Simulation summary

hydroxyl-terminated monoclinic HfO2 (-111) (terminal OH: 2.3 nm⁻², bridging OH: 2.3 nm⁻², H2O: 2.3 nm⁻²), surface Hf atom (bonded to 6 O, and to F of the adsorbate; 1.9 Å below the adsorbate-free surface's top heavy atom; one of 2 alike) beside reacted NF3 (split into FNO (with O from the slab, with no bond to the surface) and 2 × F (on Hf)), surface coverage 0.76 nm⁻² by PBEsol ΔSCF on r2SCAN+rVV10 geometries (remark: its lab check passed, but had no case like this; its calibration, in a metal, may not carry over; other products may be lower; less sure for a transition metal in a compound) → core-level Hf 4f7/2 binding energy (from the vacuum level of the adsorbate-free surface, calibrated to one measured line) 20.63 eV